DFT results

Ti2MoAl5 (Pmm2)
functional: GGA-PBEsol
formation energy: -0.3 eV per atom

AgInMo₂O₈ (I4̄)
functional: r²SCAN
remark: doubtful: it includes the strain energy of another functional's geometry
formation energy: -1.8 eV per atom

PbHfO₃ (P4mm)
functional: LDA
formation energy: -2.9 eV per atom

K₃RbSeTe₄ (Ima2)
functional: GGA-PBE
formation energy: -0.6 eV per atom

Ta₃Ni₂Zn (Fd3̄m)
functional: GGA-PBE
formation energy: -0.1 eV per atom

NaLaZr2O6 (Imm2)
functional: GGA-PBEsol
formation energy: -3.3 eV per atom

ZnSiSe3 (R3c)
functional: GGA-PBEsol
remark: doubtful: it includes the strain energy of another functional's geometry
formation energy: -0.3 eV per atom

Ga₂AlN₂Sb (P3m1)
functional: GGA-PBEsol
formation energy: -0.5 eV per atom

Y₄GaAlAs₆ (P3m1)
functional: GGA-PBE
remark: doubtful: it includes the strain energy of another functional's geometry
formation energy: -0.8 eV per atom

NiSi (F4̄3m)
functional: GGA-PBEsol
formation energy: 0.3 eV per atom
expt.: NiSi (Pnma): formation enthalpy -20.6 kcal/mol (298 K)

cubic GeSe
functional: r²SCAN
formation energy: -0.1 eV per atom
expt.: GeSe (Pnma): formation enthalpy -50.3 kJ/mol (298.15 K)

In₂GaAlS₅O (Cm)
functional: optB88-vdW
remark: doubtful: it includes the strain energy of another functional's geometry
formation energy: -1.0 eV per atom

Sc₂AlN₃ (I4/mmm)
functional: GGA-PBE
formation energy: -1.6 eV per atom

Mg₂TiMnO₆ (P4/mmm)
functional: GGA-PBEsol
remark: not the ground state
formation energy: -2.2 eV per atom

ordered Ga₀.₅Al₀.₅As (Ima2)
functional: AM05
remark: doubtful: it includes the strain energy of another functional's geometry
formation energy: -0.4 eV per atom

CdZnNI (R3m)
functional: GGA-PBE
formation energy: 0.2 eV per atom

SbGaSe₂Te (R3m)
functional: SevenNet-0+D3(BJ) (machine-learned potential)
formation energy: -0.3 eV per atom

ReMoO₆ (P42₁2)
functional: GGA-PBE
remark: doubtful: it includes the strain energy of another functional's geometry
formation energy: -1.7 eV per atom

ordered Zr₀.₅Ti₀.₅Si₂ (Amm2)
functional: GGA-PBEsol
formation energy: -0.7 eV per atom

ordered Ga₀.₆₂₅Al₀.₃₇₅N (P3m1)
functional: r²SCAN
formation energy: -1.0 eV per atom

H₂O (C222₁)
functional: rev-vdW-DF2
formation energy: -1.0 eV per atom
expt.: H2O (ice I (hexagonal), P63/mmc): formation enthalpy -292.72 kJ/mol (273 K)

ordered PbTe₀.₅S₀.₅ (P4/mmm)
functional: MACE-MPA-0 (machine-learned potential)
formation energy: -0.3 eV per atom

CrMoN₂ (P3̄m1)
functional: GGA-PBE
remark: doubtful: it includes the strain energy of another functional's geometry
formation energy: -0.4 eV per atom

Ba₂SbTaO₆ (P4/mmm)
functional: GGA-PBE
formation energy: -2.4 eV per atom

Cu4SnAs10 (R3m)
functional: GGA-PBE
formation energy: 0.0 eV per atom

PbP (P4/mmm)
functional: r2SCAN+D3(BJ)
formation energy: 0.6 eV per atom

TaSiC₂ (P3m1)
functional: rSCAN
remark: doubtful: it includes the strain energy of another functional's geometry
formation energy: -0.1 eV per atom

Hg₄S₂SeTe (P3m1)
functional: AM05
remark: doubtful: it includes the strain energy of another functional's geometry
formation energy: -0.1 eV per atom

ordered Hf₀.₂₅Zr₀.₇₅O₂ (Amm2)
functional: LAK
remark: doubtful: it includes the strain energy of another functional's geometry
formation energy: -3.8 eV per atom

Te₃O₅Se₄ (Amm2)
functional: GGA-PBE
remark: doubtful: it includes the strain energy of another functional's geometry
formation energy: -0.2 eV per atom

Hf₂TaC₃ (I4/mmm)
functional: GGA-PBE
formation energy: -0.9 eV per atom

Fe7O8 (R-3m)
functional: GGA-PBEsol
formation energy: -1.0 eV per atom